Crystal, System, Functional, Remark, Result
HfF4(100) with one added HfF4 unit, "ligand transfer F* + BCl3 → Cl* + BFCl2, which hands Cl to the added Hf atom (originally bonded to 6 F), 1.52 nm² cell", RPBE//r²SCAN+rVV10, r2SCAN+rVV10 missed its lab check on barriers; a higher saddle may lie on the way; a more strongly bound state lies off this path, overall activation barrier including product desorption (maximum energy increase from any state to a subsequent one) 0.72 eV
hydroxylated monoclinic HfO2(-111) with 2.3 terminal and 2.3 bridging OH/nm², "reaction O-H* + Si(OEt)4 → O-Si(OEt)3* + EtOH (first ligand exchange), periodic surface cell, 1.31 nm²", r²SCAN+rVV10, "this method missed its lab check on barriers; the path ends above the lowest product, and the step's own rise may be far lower", effective energy barrier including the desorption step (largest climb from any state to any later state) 0.94 eV